DFT results

formula & functional & remark & σ$_{Ea}$ of the defect diffusion coefficient over samples, charge +1, 100 to 400 °C [eV] \\
\hline
interstitial H in amorphous In-Ga-Zn-O with an In:Ga:Zn atomic ratio of 2:1:1 & HSE06 + transition-state theory with r²SCAN prefactors & a learned potential made the glass; the activation energy is too high, to judge by measurements & 0.19 \\
a-In-Ti-O (In:Ti = 5:1) containing an H_i defect & HSE06 (relaxed in HSE06) + transition-state theory with r²SCAN prefactors & a learned potential made the glass; the activation energy is too high, to judge by measurements on In-Ga-Zn oxides & 0.18 \\